* oxygen atom in an interstitial hole at the Σ5 (310)[001] symmetric tilt coincidence-site-lattice boundary in CsCl-structure RhAl, A = 0.84 nm² per solute: PBEsol (remark: not checked against measurements) most negative segregation energy from an interstitial site in bulk RhAl (negative if segregation is favoured) -2.87 eV